HSE06@PBE run on Al3P2As in Imm2, (010) surface plane, 11.7 Å film finished: calculated lowest direct band-gap energy E_dir = 2.326 eV
PBE+D3(BJ) run on Sb2Te3 in R-3m, isolated sheet, 2 layers finished: CBM effective mass = 0.09 mₑ